First-principles data

Calculations on gaseous GaCl(OH2) (name: aquachlorogallium) with G0W0@ωB97X-D3(BJ)//ωB97X-D3(BJ) (remark: not checked against measurements) yield a binding energy of occupied level 8 (counted from the highest, with levels of like energy grouped) of 26.1 eV, a binding energy of occupied level 9 (counted from the highest, with levels of like energy grouped) of 26.4 eV and a binding energy of occupied level 10 (counted from the highest, with levels of like energy grouped) of 33.2 eV. Calculations on gaseous Zn(OH)(Me-amd) (name: (N,N'-dimethylacetamidinato)(hydroxo)zinc) with G0W0@ωB97X-D3(BJ)//ωB97X-D3(BJ) (remark: not checked against measurements) yield a binding energy of occupied level 8 (counted from the highest, with levels of like energy grouped) of 14.2 eV, a binding energy of occupied level 9 (counted from the highest, with levels of like energy grouped) of 14.2 eV, a binding energy of occupied level 10 (counted from the highest, with levels of like energy grouped) of 14.5 eV, a binding energy of occupied level 11 (counted from the highest, with levels of like energy grouped) of 14.6 eV, a binding energy of occupied level 12 (counted from the highest, with levels of like energy grouped) of 14.9 eV and a binding energy of occupied level 13 (counted from the highest, with levels of like energy grouped) of 15.8 eV.